First-principles data

r2SCAN+rVV10 run on Pt2AsSe (space group P-6m2) finished: ΔEf = -0.15 eV/atom
Boltzmann equation in r2SCAN+U, with Cl's mass set to 137.3 run on tondiite (Cu3Mg(OH)6Cl2), temperature: 300, grain: 50, mass of: Cl, mass: 137.3 (remark: without scattering by spins) finished: orientation-averaged phonon thermal conductivity at 300 K from the Boltzmann transport equation using r²SCAN+U and a modified mass for one element = 4.27 W/mK, phonon thermal conductivity κph in the best heat-conducting direction at 300 K with the mass of one atomic species altered (Boltzmann transport, r2SCAN with a Hubbard U correction) = 5.49 W/mK, smallest principal value of the lattice thermal conductivity tensor at 300 K from the Boltzmann transport equation with r²SCAN+U and a modified mass for one element = 3.66 W/mK, ratio of highest to lowest directional lattice thermal conductivity at 300 K from the Boltzmann transport equation with r2SCAN+U and a modified atomic mass for one element = 1.50, directionally averaged lattice thermal conductivity of the isotopically pure crystal at 300 K from the Boltzmann transport equation using r²SCAN+U, with an altered atomic mass for one element = 4.40 W/mK, r²SCAN+U phonon BTE thermal conductivity in the a direction at 300 K with a modified mass for one atomic species = 3.66 W/mK
Meep, on r2SCAN+rVV10 with the gap of HSE06 run on rhombohedral NaBiSe2 (space group #166) finished: ER of the wire-grid polarizer (WGP) at 193 nm = 6.2 dB, pass-axis transmittance of the wire grid at 193 nm = 22 %
r2SCAN+rVV10 run on monoclinic Bi3ScSe6 (space group #11) finished: r2SCAN phonon thermal conductivity in the a direction at 300 K from Boltzmann transport theory = 0.51 W/mK, phonon thermal conductivity along b at 300 K from r²SCAN Boltzmann transport calculations = 0.94 W/mK, c-axis κ_lat at 300 K from first-principles Boltzmann transport (r²SCAN) = 0.40 W/mK, phonon MFP at 50% of cumulative κL at 300 K from the Boltzmann transport equation with r2SCAN = 5.6 nm, isotopically pure average lattice thermal conductivity at 300 K (r2SCAN, BTE) = 0.63 W/mK, four-phonon scattering rate of heat-carrying phonons normalized to their total rate at 300 K (Boltzmann equation, r2SCAN functional) = 10.0 %
Boltzmann equation in r2SCAN, with B's mass set to 28.1 run on tetragonal Si2BP (space group #122), temperature: 300, mass of: B, mass: 28.1 finished: average lattice thermal conductivity at 300 K (BTE, r2SCAN) with the atomic mass of one element changed = 127.11 W/mK, lattice thermal conductivity along the most conductive direction at 300 K (BTE, r2SCAN, atomic mass of one element changed) = 127.95 W/mK, minimum over directions of the lattice thermal conductivity κl at 300 K from r2SCAN Boltzmann transport with mass substitution on one element = 125.43 W/mK, κL,max/κL,min at 300 K (r²SCAN, BTE, mass of one element modified) = 1.02, mean phonon thermal conductivity of the isotopically pure crystal at 300 K from the Boltzmann transport equation in r2SCAN, with the mass of one element altered = 146.41 W/mK, average frequency-normalised phonon broadening at 300 K from Boltzmann transport in r2SCAN with a modified mass for one element = 0.20 %
r²SCAN run on trigonal Zn5Te4Se (space group #156) finished: cell volume per atom = 27.4 A^3/atom
r2SCAN+rVV10 run on monoclinic NaCdSbS3 (space group #15) finished: ρ_calc = 4.30 g/cm^3, energy above the convex hull of competing phases = 1 meV per atom, cohesive energy of the solid = 3.22 eV/atom [observed: NaCdSbS3 (monoclinic): density 4.23 g/cm³ (X-ray density from unit cell)]
r2SCAN+U+rVV10 run on MnVO4 (space group Cmcm) finished: bulk modulus K = 107 GPa